Compound; Symmetry; Functional; Bulk modulus [GPa]
MgLi2SnSSe3; Cm; GGA-PBEsol; 36